DFT results

Q: What does r2SCAN + SOC give for C₁₆H₁₅ (P1̄)?
A: The valence spin splitting is 0.00 meV, the valence spin splitting coefficient α is 0.00 eV Å, the conduction spin splitting is 0.00 meV and the conduction spin splitting coefficient α is 0.00 eV Å.

Task: estimate the r2SCAN + SOC result for C₂H₆BaN₈O₄ (C2/c).
Answer: valence spin splitting 0.00 meV, valence spin splitting coefficient α 0.00 eV Å, conduction spin splitting 0.00 meV and conduction spin splitting coefficient α 0.00 eV Å

Task: estimate the r2SCAN + SOC result for ScB3O6 (C2).
Answer: valence spin splitting 0.00 meV and conduction spin splitting 0.00 meV

Q: What does r2SCAN + SOC give for NbO₅P (Pnma)?
A: The valence spin splitting is 0.00 meV, the valence spin splitting coefficient α is 0.00 eV Å, the conduction spin splitting is 0.00 meV and the conduction spin splitting coefficient α is 0.00 eV Å.

Q: What does r2SCAN + SOC give for Rh₄BaS₈ (C2/m)?
A: The valence spin splitting is 0.00 meV, the valence spin splitting coefficient α is 0.00 eV Å, the conduction spin splitting is 0.00 meV and the conduction spin splitting coefficient α is 0.00 eV Å.

Task: estimate the r2SCAN + SOC result for MgTl₃Na₃Cl₈ (R3̄m).
Answer: valence spin splitting 0.00 meV, valence spin splitting coefficient α 0.00 eV Å, conduction spin splitting 0.00 meV and conduction spin splitting coefficient α 0.00 eV Å

Task: estimate the r2SCAN + SOC result for TlNa₂SbCl₆ (R3).
Answer: valence spin splitting 0.00 meV, valence spin splitting coefficient α 0.07 eV Å, conduction spin splitting 150 meV and conduction spin splitting coefficient α 0.54 eV Å

Task: estimate the r2SCAN + SOC result for ThLi₂Rb₂S₄ (C2/m).
Answer: valence spin splitting 0.00 meV, valence spin splitting coefficient α 0.00 eV Å, conduction spin splitting 0.00 meV and conduction spin splitting coefficient α 0.00 eV Å

Q: What does r2SCAN + SOC give for GaInZnO₄ (R3m)?
A: The valence spin splitting is 0.00 meV and the conduction spin splitting is 0.00 meV.

Q: What does r2SCAN + SOC give for C₂₆H₂₂N₄O₆ (P1̄)?
A: The valence spin splitting is 0.00 meV, the valence spin splitting coefficient α is 0.00 eV Å, the conduction spin splitting is 0.00 meV and the conduction spin splitting coefficient α is 0.00 eV Å.

Task: estimate the r2SCAN + SOC result for Al₂CaBr₈ (C2/m).
Answer: valence spin splitting 0.00 meV, valence spin splitting coefficient α 0.00 eV Å, conduction spin splitting 0.00 meV and conduction spin splitting coefficient α 0.00 eV Å

Q: What does r2SCAN + SOC give for ZrSnF6 (Cmme)?
A: The valence spin splitting is 0.00 meV, the valence spin splitting coefficient α is 0.00 eV Å, the conduction spin splitting is 0.00 meV and the conduction spin splitting coefficient α is 0.00 eV Å.

Q: What does r2SCAN + SOC give for KHS2O7 (P21/c)?
A: The valence spin splitting is 0.00 meV, the valence spin splitting coefficient α is 0.00 eV Å, the conduction spin splitting is 0.00 meV and the conduction spin splitting coefficient α is 0.00 eV Å.

Q: What does r2SCAN + SOC give for RbClF₆ (R3̄)?
A: The valence spin splitting is 0.00 meV, the valence spin splitting coefficient α is 0.00 eV Å, the conduction spin splitting is 0.00 meV and the conduction spin splitting coefficient α is 0.00 eV Å.

Q: What does r2SCAN + SOC give for GeB₄O₇ (Pmn2₁)?
A: The valence spin splitting is 0.00 meV and the conduction spin splitting is 0.00 meV.

Task: estimate the r2SCAN + SOC result for Sn2SeS (Pmn21).
Answer: valence spin splitting 2 meV and conduction spin splitting 7 meV

Q: What does r2SCAN + SOC give for Y₆Ge₃S₁₄ (P3)?
A: The valence spin splitting is 6 meV and the conduction spin splitting is 2 meV.

Q: What does r2SCAN + SOC give for grumiplucite (HgBi₂S₄)?
A: The valence spin splitting is 0.00 meV, the valence spin splitting coefficient α is 0.00 eV Å, the conduction spin splitting is 0.00 meV and the conduction spin splitting coefficient α is 0.00 eV Å.

Q: What does r2SCAN + SOC give for In₂SrBaCl₆ (R3)?
A: The valence spin splitting is 6 meV, the conduction spin splitting is 36 meV and the conduction spin splitting coefficient α is 0.27 eV Å.

Q: What does r2SCAN + SOC give for C30H28N6NiO4S2 (P-1)?
A: The valence spin splitting is 0.00 meV, the valence spin splitting coefficient α is 0.00 eV Å, the conduction spin splitting is 0.00 meV and the conduction spin splitting coefficient α is 0.00 eV Å.

Task: estimate the r2SCAN + SOC result for ScSr₂KCl₈ (P2/m).
Answer: valence spin splitting 0.00 meV, valence spin splitting coefficient α 0.00 eV Å, conduction spin splitting 0.00 meV and conduction spin splitting coefficient α 0.00 eV Å

Q: What does r2SCAN + SOC give for C₁₆H₁₂N₈PdPtS₄ (C2/m)?
A: The valence spin splitting is 0.00 meV, the valence spin splitting coefficient α is 0.00 eV Å, the conduction spin splitting is 0.00 meV and the conduction spin splitting coefficient α is 0.00 eV Å.

Q: What does r2SCAN + SOC give for Ir₂NbYSb₂ (Pmn2₁)?
A: The valence spin splitting is 0.00 meV and the conduction spin splitting is 32 meV.

Q: What does r2SCAN + SOC give for C11H14N2O5 (P21)?
A: The valence spin splitting is 0.00 meV and the conduction spin splitting is 0.00 meV.

Task: estimate the r2SCAN + SOC result for Pb2LaSbO6 (R-3).
Answer: valence spin splitting 0.00 meV, valence spin splitting coefficient α 0.00 eV Å, conduction spin splitting 0.00 meV and conduction spin splitting coefficient α 0.00 eV Å

Task: estimate the r2SCAN + SOC result for Ni₃VMg₂Sb₃ (Cc).
Answer: valence spin splitting 0.00 meV, valence spin splitting coefficient α 0.09 eV Å and conduction spin splitting 0.00 meV

Task: estimate the r2SCAN + SOC result for Na2UTiN4 (P2/m).
Answer: valence spin splitting 0.00 meV, valence spin splitting coefficient α 0.00 eV Å, conduction spin splitting 0.00 meV and conduction spin splitting coefficient α 0.00 eV Å

Task: estimate the r2SCAN + SOC result for ZnPb₂F₆ (P4₂/ncm).
Answer: valence spin splitting 0.00 meV, valence spin splitting coefficient α 0.00 eV Å, conduction spin splitting 0.00 meV and conduction spin splitting coefficient α 0.00 eV Å

Task: estimate the r2SCAN + SOC result for WMoSe3S (P3m1).
Answer: valence spin splitting 1 meV and conduction spin splitting 3 meV

Task: estimate the r2SCAN + SOC result for CeRb₂O₃ (C2/m).
Answer: valence spin splitting 0.00 meV, valence spin splitting coefficient α 0.00 eV Å, conduction spin splitting 0.00 meV and conduction spin splitting coefficient α 0.00 eV Å

Q: What does r2SCAN + SOC give for KCuTiSe2S (P21/m)?
A: The valence spin splitting is 0.00 meV, the valence spin splitting coefficient α is 0.00 eV Å, the conduction spin splitting is 0.00 meV and the conduction spin splitting coefficient α is 0.00 eV Å.

Task: estimate the r2SCAN + SOC result for Ta₂LaO₅N (P2₁).
Answer: valence spin splitting 0.00 meV, conduction spin splitting 0.00 meV and conduction spin splitting coefficient α 0.07 eV Å